| Crystal | Space group | Functional | Remark | Result |
|---|---|---|---|---|
| Tm3Ir3Ga8 | Immm | r2SCAN | - | elastic constant (C11) 199 GPa; elastic constant (C12) 76.7 GPa; elastic constant (C13) 76.2 GPa; elastic constant (C22) 167 GPa; elastic constant (C23) 82.9 GPa; elastic constant (C33) 189 GPa |
| LaSiF | Cmcm, No. 63 | r2SCAN | - | elastic constant (C11) 143 GPa; elastic constant (C12) 70.3 GPa; elastic constant (C13) 52.2 GPa; elastic constant (C22) 136 GPa; elastic constant (C23) 66.7 GPa; elastic constant (C33) 174 GPa |
| TbCr6Ge6 | Amm2, No. 38 | r2SCAN | - | elastic constant (C44) 78.5 GPa; elastic constant (C55) 84.5 GPa; elastic constant (C66) 85.6 GPa |
| TiTaVO6 | P42nm, No. 102 | r2SCAN+U | - | elastic constant (C11) 302 GPa; elastic constant (C12) 204 GPa; elastic constant (C13) 163 GPa; elastic constant (C33) 446 GPa; elastic constant (C44) 70.6 GPa; elastic constant (C66) 214 GPa |
| Sc4RhGa3 | P4/mmm, No. 123 | r2SCAN | - | elastic constant (C11) 119 GPa; elastic constant (C12) 91.9 GPa; elastic constant (C13) 80.5 GPa; elastic constant (C33) 118 GPa; elastic constant (C44) 66.6 GPa; elastic constant (C66) 70.6 GPa |
| C2H4BrN3 | P21/c, No. 14 | r2SCAN+rVV10 | - | elastic constant (C46) 1.4 GPa |
| Pd2Al13 | P-1, No. 2 | r2SCAN | - | elastic constant (C11) 164 GPa; elastic constant (C12) 80.7 GPa; elastic constant (C13) 72.4 GPa; elastic constant (C22) 166 GPa; elastic constant (C23) 70.6 GPa; elastic constant (C33) 185 GPa |
| Ba2Sr2La2Cu6O13 | Fmm2, No. 42 | r2SCAN | - | elastic constant (C11) 222 GPa; elastic constant (C12) 95.3 GPa; elastic constant (C13) 63.0 GPa; elastic constant (C22) 207 GPa; elastic constant (C23) 58.9 GPa; elastic constant (C33) 159 GPa |
| Nb3PtN | Cmcm, No. 63 | r2SCAN | elastically unstable | elastic constant (C11) 313 GPa; elastic constant (C12) 201 GPa; elastic constant (C13) 213 GPa; elastic constant (C22) 332 GPa; elastic constant (C23) 174 GPa; elastic constant (C33) 405 GPa |
| TaPt | P4/mmm, No. 123 | r2SCAN | - | elastic constant (C11) 508 GPa; elastic constant (C12) 104 GPa; elastic constant (C13) 180 GPa; elastic constant (C33) 463 GPa; elastic constant (C44) 162 GPa; elastic constant (C66) 52.2 GPa |
| Ba3Si2As4 | C2/c, No. 15 | r2SCAN+rVV10 | - | elastic constant (C11) 81.2 GPa; elastic constant (C12) 38.1 GPa; elastic constant (C13) 16.3 GPa; elastic constant (C22) 80.2 GPa; elastic constant (C23) 13.7 GPa; elastic constant (C33) 92.9 GPa |
| BaZnInGa2 | Imm2, No. 44 | r2SCAN | - | elastic constant (C44) 40.4 GPa; elastic constant (C55) 38.8 GPa; elastic constant (C66) 33.5 GPa |